Simulation summary

r2SCAN+rVV10 gives the (100) surface of La2Se2S (Cmc21) (ending in La2Se2S over La2Se2S) an azimuthally averaged tensile surface stress of 0.1 N/m.

r²SCAN predicts that the (001) facet of natrite (Na2CO3) (outermost layer a half layer of Na, subsurface O) has an azimuthally averaged tensile surface stress of 0.4 N/m.

r²SCAN gives Pt3NiB2 (001) (C2/m) (outermost layer PtB, subsurface Ni) an azimuthally averaged tensile surface stress of 1.7 N/m.

r²SCAN predicts that BePd3 (021) (Cmcm) (outermost layer Pd, subsurface Pd and Be) has an azimuthally averaged tensile surface stress of 3.2 N/m.